DFT results

transition-state theory on rev-vdW-DF2//r2SCAN+rVV10 gives Mo(CO)6 adsorbed on a full inhibitor layer of pivalic acid (bound by tBuCOOH + OH* → C5H9O2* + H2O; 2.8 per nm²), less one molecule per cell, on a-SiO₂ (4.1 OH/nm²) (1.45 nm² cell) (remark: not checked against measurements; one patch of a glass that a learned potential made; the slab has a lower form; with estimated vibrations) an Arrhenius E_des for intact molecular desorption at 250 °C of 0.46 eV, a 150 °C rate constant for desorption as the intact molecule, as log10(k/s⁻¹) of 10.9, a 250 °C rate constant for desorption as the intact molecule, as log10(k/s⁻¹) of 12.0 and a 350 °C rate constant for desorption as the intact molecule, as log10(k/s⁻¹) of 12.7.
transition-state theory on r2SCAN+rVV10 predicts that tricarbonyl(cycloheptatriene)molybdenum adsorbed on a full inhibitor layer of acetic acid (bound by AcOH + OH* → C2H3O2* + H2O; 5.4 per nm²) on amorphous Al2O3 with 7.2 OH per nm² (1.11 nm² cell) (remark: not checked against measurements; one patch of a glass that a learned potential made; the reference layer relaxed to a lower form; the slab has a lower form; with estimated vibrations) has an Arrhenius E_des for intact molecular desorption at 250 °C of 0.62 eV, a log10 of the attempt frequency for molecular desorption in s⁻¹ at 250 °C of 17.9, a 150 °C rate constant for desorption as the intact molecule, as log10(k/s⁻¹) of 10.5, a 250 °C rate constant for desorption as the intact molecule, as log10(k/s⁻¹) of 11.9 and a 350 °C rate constant for desorption as the intact molecule, as log10(k/s⁻¹) of 12.9.
transition-state theory on r2SCAN+rVV10 predicts that RuO4 adsorbed on a full inhibitor layer of aniline (bound by aniline → C6H6N* + ½ H2; 1.9 per nm²), less one molecule per cell, on bare Ru(0001) slab (1.57 nm² cell) (remark: not checked against measurements; with estimated vibrations) has an Arrhenius E_des for intact molecular desorption at 250 °C of 4.69 eV, a log10 of the attempt frequency for molecular desorption in s⁻¹ at 250 °C of 17.7, a 150 °C rate constant for desorption as the intact molecule, as log10(k/s⁻¹) of -38.1, a 250 °C rate constant for desorption as the intact molecule, as log10(k/s⁻¹) of -27.4 and a 350 °C rate constant for desorption as the intact molecule, as log10(k/s⁻¹) of -20.2.
transition-state theory on optB88-vdW//r2SCAN+rVV10 gives bis(ethylcyclopentadienyl)ruthenium adsorbed on a full inhibitor layer of pyrrole (bound by pyrrole → C4H4N* + ½ H2; 3.9 per nm²), less one molecule per cell, on clean (100)-oriented TiN surface (1.78 nm² cell) (remark: not checked against measurements; the adsorbed precursor has a lower state, perhaps behind a barrier; the inhibitors move aside, over an unknown barrier; with estimated vibrations) an Arrhenius E_des for intact molecular desorption at 250 °C of 1.21 eV, a 150 °C rate constant for desorption as the intact molecule, as log10(k/s⁻¹) of 3.8, a 250 °C rate constant for desorption as the intact molecule, as log10(k/s⁻¹) of 6.6 and a 350 °C rate constant for desorption as the intact molecule, as log10(k/s⁻¹) of 8.4.
transition-state theory on optB88-vdW//r2SCAN+rVV10 gives tetrakis(dimethylamido)hafnium adsorbed on a full inhibitor layer of butylphosphonic acid (bound by BuPO3H2 + OH* → PC4H10O3* + H2O; 3.3 per nm²) on a-HfO₂ (6.7 OH/nm²) (1.19 nm² cell) (remark: not checked against measurements; one patch of a glass that a learned potential made; with estimated vibrations) an Arrhenius E_des for intact molecular desorption at 250 °C of 0.94 eV, a 150 °C rate constant for desorption as the intact molecule, as log10(k/s⁻¹) of 7.9, a 250 °C rate constant for desorption as the intact molecule, as log10(k/s⁻¹) of 10.1 and a 350 °C rate constant for desorption as the intact molecule, as log10(k/s⁻¹) of 11.5.
transition-state theory on optB88-vdW//r2SCAN+rVV10 predicts that aniline adsorbed on (2×1)-O/Mo(110) with 1/2 ML of O at 3-fold sites (1.12 nm² cell) (remark: not checked against measurements) has an Arrhenius E_des for intact molecular desorption at 250 °C of 1.23 eV, a 150 °C rate constant for desorption as the intact molecule, as log10(k/s⁻¹) of 3.3, a 250 °C rate constant for desorption as the intact molecule, as log10(k/s⁻¹) of 6.1, a 350 °C rate constant for desorption as the intact molecule, as log10(k/s⁻¹) of 8.0 and a 450 °C rate constant for desorption as the intact molecule, as log10(k/s⁻¹) of 9.3.
transition-state theory on r2SCAN+rVV10 predicts that (cyclopentadienyl)trimethoxohafnium adsorbed on a full inhibitor layer of acetylacetone (enol) (bound by Hacac → C5H7O2* + ½ H2; 2.7 per nm²) on bare W(110) slab (1.48 nm² cell) (remark: not checked against measurements; with estimated vibrations) has an Arrhenius E_des for intact molecular desorption at 250 °C of 0.55 eV, a log10 of the attempt frequency for molecular desorption in s⁻¹ at 250 °C of 18.3, a 150 °C rate constant for desorption as the intact molecule, as log10(k/s⁻¹) of 11.7 and a 250 °C rate constant for desorption as the intact molecule, as log10(k/s⁻¹) of 13.0.
transition-state theory on r2SCAN+rVV10 gives bis(2,4-dimethylpentadienyl)ruthenium adsorbed on amorphous WO₃ with 4.1 OH/nm² (model of the native oxide on W) (1.46 nm² cell) (remark: not checked against measurements; one patch of a glass that a learned potential made) an Arrhenius E_des for intact molecular desorption at 250 °C of 1.07 eV, a log10 of the attempt frequency for molecular desorption in s⁻¹ at 250 °C of 17.9, a 150 °C rate constant for desorption as the intact molecule, as log10(k/s⁻¹) of 5.2, a 250 °C rate constant for desorption as the intact molecule, as log10(k/s⁻¹) of 7.6, a 350 °C rate constant for desorption as the intact molecule, as log10(k/s⁻¹) of 9.3 and a 450 °C rate constant for desorption as the intact molecule, as log10(k/s⁻¹) of 10.4.
transition-state theory on optB88-vdW//r2SCAN+rVV10 gives MoO2Br2 adsorbed on bare Pt(111) slab (1.07 nm² cell) (remark: not checked against measurements; its electronic state is in doubt; the adsorbed molecule has a nearly broken bond) an Arrhenius E_des for intact molecular desorption at 250 °C of 1.48 eV, a 150 °C rate constant for desorption as the intact molecule, as log10(k/s⁻¹) of -0.1, a 250 °C rate constant for desorption as the intact molecule, as log10(k/s⁻¹) of 3.3, a 350 °C rate constant for desorption as the intact molecule, as log10(k/s⁻¹) of 5.6 and a 450 °C rate constant for desorption as the intact molecule, as log10(k/s⁻¹) of 7.2.
transition-state theory on rev-vdW-DF2//r2SCAN+rVV10 gives MoCl5 adsorbed on a full inhibitor layer of benzotriazole (bound by benzotriazole + NH2* → C6H4N3* + NH3; 3.4 per nm²) on amorphous Si₃N₄, surface groups: 4.3 NH₂/nm² + 4.3 NH/nm² (1.16 nm² cell) (remark: not checked against measurements; one patch of a glass that a learned potential made; the slab has a lower form; with estimated vibrations) an Arrhenius E_des for intact molecular desorption at 400 °C of 0.50 eV, a 250 °C rate constant for desorption as the intact molecule, as log10(k/s⁻¹) of 11.7 and a 400 °C rate constant for desorption as the intact molecule, as log10(k/s⁻¹) of 12.8.
transition-state theory on r2SCAN+rVV10 gives MoCl5 adsorbed on a full inhibitor layer of trimethoxy(propyl)silane (bound by Si(nPr)(OMe)3 + H* → SiC5H13O2* + CH4O; 2.0 per nm²) on amorphous TiO2 with 4.1 OH per nm² (1.46 nm² cell) (remark: not checked against measurements; one patch of a glass that a learned potential made; with estimated vibrations) an Arrhenius E_des for intact molecular desorption at 400 °C of 0.65 eV, a log10 of the attempt frequency for molecular desorption in s⁻¹ at 400 °C of 16.5, a 250 °C rate constant for desorption as the intact molecule, as log10(k/s⁻¹) of 10.3, a 400 °C rate constant for desorption as the intact molecule, as log10(k/s⁻¹) of 11.7 and a 550 °C rate constant for desorption as the intact molecule, as log10(k/s⁻¹) of 12.6.
transition-state theory on HSE06-D3(BJ)//r2SCAN+rVV10 gives bis(cyclopentadienyl)dihydridomolybdenum adsorbed on hydroxylated m-ZrO₂(1̄11), bridging OH coverage 4.5 nm⁻² (1.33 nm² cell) (remark: not checked against measurements; includes a rearrangement of the surface) an Arrhenius E_des for intact molecular desorption at 250 °C of 1.10 eV, a 150 °C rate constant for desorption as the intact molecule, as log10(k/s⁻¹) of 4.1, a 250 °C rate constant for desorption as the intact molecule, as log10(k/s⁻¹) of 6.7, a 350 °C rate constant for desorption as the intact molecule, as log10(k/s⁻¹) of 8.4 and a 450 °C rate constant for desorption as the intact molecule, as log10(k/s⁻¹) of 9.6.